First-principles data

Compound & Symmetry & System & Theory & Remark & Result & experiment \\
\hline
ScAsSe & Pnma & (001) surface plane, 18.1 Å thick & LDA & doubtful: it includes the strain energy of another functional's geometry & surface energy 0.91 J/m^2 & - \\
Sc₂Ir₃Ga & P3̄m1 & - & PET-MAD-S 1.6 (machine-learned potential) & - & lowest q = 0 optical phonon frequency ν_opt (minus sign if imaginary) 65.74 cm-1 & - \\
plutonium(III) chloride (PuCl₃) & P6₃/m & - & r²SCAN & doubtful & near-Fermi-level density of states (DOS, window half-width ≈ 0.4 eV) 0.799 states/eV per atom; spin polarisation of the electronic states near the Fermi level 100 % & - \\
InAlGaN₃ & Pmn2₁ & - & mBJ & - & calculated VBM–CBM gap 2.10 eV & - \\
PdAgCu4Sn2 & Pm & neutral Sn-on-Cu antisite (site 1 of 4), 32-atom cell & r²SCAN & - & average displacement of first-nearest-neighbor atoms away from the defect site 0.111 Å; displacement d_max of the most displaced host atom 0.324 Å & - \\
B2 ruthenium monosilicide & - & Si-site In, 1 out of 16 & PBEsol & - & ΔE_sub 2.16 eV & - \\
Ir₄Ni₅ & I4/mmm & - & LDA & - & near-Fermi-level density of states (DOS, window half-width ≈ 0.4 eV) 1.481 states/eV per atom & - \\
SrNiF4 & Cmc21 & (010) surface, 14.3 Å film & HSE06 & not the ground state & net magnetization 0.33 Bohr magnetons per atom & - \\
Hf₃SnO₈ & P2 & - & DD-RSH-CAM & - & calculated largest energy gap near the Fermi level 6.942 eV; calculated HOMO-LUMO gap 6.942 eV & - \\
Fr₂MoOCl₅ & I4mm & (100) surface plane, 7.3 Å thick & BEEF-vdW & - & maximum local spin moment 0.830 μ_B & - \\
W₂Se₃Te & - & Se-site S (site 1 of 3) in a sheet, 16.7% S-doped & mBEEF & doubtful & ionization energy 5.50 eV & - \\
NiAu₅ & - & (100)-oriented slab, ~13 Å thick ({100} of the parent tetragonal lattice) & MGGAC & - & near-Fermi-level density of states (DOS, window half-width ≈ 0.2 eV) 0.450 states/eV per atom & - \\
PtAg3 & Pm-3m & Co substituting for Pt, 1 in 8 & r²SCAN+rVV10 & - & near-Fermi-level density of states (DOS, window half-width ≈ 0.4 eV) 0.283 states/eV per atom; spin polarisation of the electronic states near the Fermi level -6.46 %; net μ_spin per cell 1.94 μ_B; maximum local spin moment 2.043 μ_B & - \\
Pt₅AlSn & P4/mmm & neutral vacant Pt site (11-fold site), 28-site supercell & SG4 & - & near-Fermi-level density of states (DOS, window half-width ≈ 0.4 eV) 0.513 states/eV per atom & - \\
Heusler DyAg₂In & - & (110) surface plane, 4.9 Å thick & PBEsol+SOC & - & work function 3.39 eV & - \\
Sr₃Mg₂Au₃Sn & Amm2 & (010) surface plane, 20.2 Å thick & N12 & - & work function 2.52 eV & - \\
NbIr₈ & I4/mmm & (110) surface plane, 11.6 Å thick & PET-OMAD-S (machine-learned potential) & - & surface energy 2.79 J/m^2 & - \\
Zn₃GaO₄ & I4̄2m & Ga-site Pb, 1 out of 4 & HSE06 & - & ΔE_sub 1.61 eV & - \\
Ba₂CN₂BrI & Cm & neutral vacant Br site, 28-site supercell & PBEsol & - & net μ_spin per cell 1 μ_B; maximum local spin moment 0.029 μ_B & - \\
ZrSSe & P63mc & - & LDA & - & calculated largest energy gap near the Fermi level 0.607 eV; calculated HOMO-LUMO gap 0.607 eV & ZrSSe (P-3m1): band gap 1.46 eV (single crystal, n-type, approximate) \\
HfCrAs & P6̄2m & - & WC & - & near-Fermi-level density of states (DOS, window half-width ≈ 0.4 eV) 0.769 states/eV per atom & - \\
Mg₂GaSbN₄ & Pmn2₁ & Ga-site Co, 1 out of 4 & r²SCAN & - & lattice parameter along the a axis 6.568 Å; length of lattice vector b 5.860 Å; cell length c 5.337 Å; doped-site bond distance d_avg, averaged over the 4 nearest neighbours 1.952 Å; volume change per atom 0.013 % & - \\
InSeO₃F & P2₁/m & O-site H (2-fold site), 1 out of 12 & HSE06 & - & lattice parameter along the a axis 4.259 Å; length of lattice vector b 6.903 Å; cell length c 6.325 Å; d_avg (doped site to nearest atom) 1.728 Å; volume change per atom 2.156 % & - \\
Pt2NiCuAl6 & P3m1 & neutral Al vacancy (next to 3 Ni and 3 Pt), 30-atom cell & r²SCAN+SOC & - & near-Fermi-level density of states (DOS, window half-width ≈ 0.4 eV) 0.246 states/eV per atom & - \\